Calculated properties

r2SCAN+rVV10 run on siloxane-bridged α-quartz SiO2(0001) with 2.8 HBr/nm² adsorbed on the bare surface, lateral cell area of 1.44 nm² (remark: a rebuilt layer, which a real surface needn't reach; from a provisional projection) finished: H-O ICOHP (avg.), added H attached to 1 O = -9.52 eV, mean H-O bond order (ICOBI) for added H bonded to 1 O = 0.73
r2SCAN+rVV10 run on restructured bare (001) surface of monoclinic HfO2 following uptake of 8.5 HF per nm², lateral cell area of 1.05 nm² (remark: a rebuilt layer, which a real surface needn't reach; from a provisional projection) finished: H-O ICOHP (avg.), added H attached to 1 O = -9.14 eV, mean H-O bond order (ICOBI) for added H bonded to 1 O = 0.75
r2SCAN+rVV10 run on surface of amorphous Al2O3, initially clean, with HF adsorbed at an areal density of 5.4 nm⁻², lateral cell area of 1.11 nm² (remark: a rebuilt layer, which a real surface needn't reach; from a provisional projection; one patch of a glass that a learned potential made; the slab may be too thin) finished: H-O ICOHP (avg.), added H attached to 1 O = -9.34 eV, mean H-O bond order (ICOBI) for added H bonded to 1 O = 0.75
r2SCAN+rVV10 run on fluorinated wurtzite-type ZnO(10-10) (restructured, F-bearing) after a surface HF uptake of 6.0 molecules/nm², lateral cell area of 1.34 nm² (remark: a rebuilt layer, which a real surface needn't reach; from a provisional projection) finished: H-O ICOHP (avg.), added H attached to 1 O = -9.51 eV, mean H-O bond order (ICOBI) for added H bonded to 1 O = 0.76
r2SCAN+rVV10 run on restructured hexagonal La2O3(0001) surface, hydroxylated with OH groups, onto which 1.7 HF per nm² have been adsorbed, lateral cell area of 1.20 nm² (remark: a rebuilt layer, which a real surface needn't reach; from a provisional projection) finished: H-O ICOHP (avg.), added H attached to 1 O = -9.09 eV, mean H-O bond order (ICOBI) for added H bonded to 1 O = 0.75
r2SCAN+rVV10 run on rearranged model of OH-containing a-InGaZnO4 with HCl adsorbed at an areal density of 5.2 nm⁻², lateral cell area of 1.16 nm² (remark: a rebuilt layer, which a real surface needn't reach; from a provisional projection; one patch of a glass that a learned potential made) finished: H-O ICOHP (avg.), added H attached to 1 O = -9.09 eV, mean H-O bond order (ICOBI) for added H bonded to 1 O = 0.74
r2SCAN+rVV10 run on restructured clean β-Ga2O3(010) after a surface uptake of 7.3 HF nm⁻², lateral cell area of 1.37 nm² (remark: a rebuilt layer, which a real surface needn't reach; from a provisional projection) finished: H-O ICOHP (avg.), added H attached to 1 O = -9.10 eV, mean H-O bond order (ICOBI) for added H bonded to 1 O = 0.73
r2SCAN+rVV10 run on fluorinated m-ZrO2(001), 7.5 bridging F nm⁻², after an uptake of 5.6 HF nm⁻², lateral cell area of 1.07 nm² (remark: a rebuilt layer, which a real surface needn't reach; from a provisional projection) finished: H-O ICOHP (avg.), added H attached to 1 O = -9.22 eV, mean H-O bond order (ICOBI) for added H bonded to 1 O = 0.74
r2SCAN+rVV10 run on (101)-oriented anatase-phase TiO2 with HCl adsorbed on its previously bare surface at an areal density of 5.2 nm⁻², lateral cell area of 1.16 nm² (remark: from a provisional projection) finished: H-O ICOHP (avg.), added H attached to 1 O = -9.22 eV, mean H-O bond order (ICOBI) for added H bonded to 1 O = 0.76
r2SCAN+rVV10 run on AlN(10-10), with one OH on each top Al and one H on each top N, after adsorbing 1.1 HCl per nm², 0.93 nm² cell (remark: from a provisional projection; the starting surface has a lower form) finished: H-O ICOHP (avg.), added H attached to 1 O = -9.24 eV, mean H-O bond order (ICOBI) for added H bonded to 1 O = 0.74
r2SCAN+rVV10 run on hydroxylated rutile SnO2(110), with 4.7 terminal OH and 4.7 bridging OH per nm², after adsorbing 3.1 HCl per nm², lateral cell area of 1.29 nm² (remark: from a provisional projection; sensitive to the slab's thickness) finished: H-O ICOHP (avg.), added H attached to 1 O = -8.95 eV, mean H-O bond order (ICOBI) for added H bonded to 1 O = 0.74
r2SCAN+rVV10 run on initially bare bixbyite In2O3(111), after adsorbing 4.5 H per nm², 1.78 nm² cell (remark: a rebuilt layer, which a real surface needn't reach; electrons probably enter the slab's conduction band, so it's sensitive to the cell and method; from a provisional projection) finished: H-O ICOHP (avg.), added H attached to 1 O = -9.28 eV, mean H-O bond order (ICOBI) for added H bonded to 1 O = 0.81